First-principles data

TaRhTe$_{2}$S$_{2}$, 2D sheet
functional: r2SCAN+rVV10
remark: doubtful: it includes the strain energy of another functional's geometry
mixing energy relative to isostructural TaRhTe$_{4}$ and TaRhS$_{4}$ sheets: -43.88 meV per atom